{"compound": "Ga2 Pd2 Sc1 Y1", "space_group": "No. 164", "system": "(11-20) slab, film 8.8 angstroms in thickness", "method": "WC", "DOS near EF (about ±0.2 eV) [states/eV per atom]": 0.835}
{"compound": "CoPd2", "space_group": "Immm", "system": "(001) surface, 12.1 Å film", "method": "PBEsol", "DOS near EF (about ±0.2 eV) [states/eV per atom]": 1.086, "spin polarization P close to the Fermi level [%]": -74.69, "largest local spin magnetic moment μ_spin [μ_B]": 2.059}
{"compound": "Sc4ZrRh", "space_group": "C2/m", "method": "vdW-DF-cx", "DOS near EF (about ±0.2 eV) [states/eV per atom]": 1.003}
{"compound": "YNi4ZnSn2", "space_group": "R-3m", "system": "(11-20) surface, 4.2 Å film", "method": "PBEsol", "DOS near EF (about ±0.2 eV) [states/eV per atom]": 0.893}
{"compound": "Al1 Sc2 Zn3", "space_group": "No. 194", "system": "(10-10) slab, film 13.6 angstroms in thickness", "method": "PBEsol", "DOS near EF (about ±0.2 eV) [states/eV per atom]": 0.931}
{"compound": "Ga1 Nb6 Pt1", "space_group": "No. 139", "system": "(100) slab, film 7.1 angstroms in thickness", "method": "HSE12s", "DOS near EF (about ±0.2 eV) [states/eV per atom]": 0.900}
{"compound": "Mg4 Pt5 Y1", "space_group": "No. 123", "method": "PBEsol", "DOS near EF (about ±0.2 eV) [states/eV per atom]": 0.244, "C11 [GPa]": 118.9, "C12 [GPa]": 139.7, "C13 [GPa]": 106.9, "C33 [GPa]": 217.9, "C44 [GPa]": 56.34}
{"compound": "Ir1 Mn5", "space_group": "No. 189", "method": "HSE06", "DOS near EF (about ±0.2 eV) [states/eV per atom]": 0.793}